LiNbRu2 (Fm-3m); r2SCAN; formation enthalpy -0.12 eV/atom
RbNbO3 (Cc); r2SCAN; formation enthalpy -2.69 eV/atom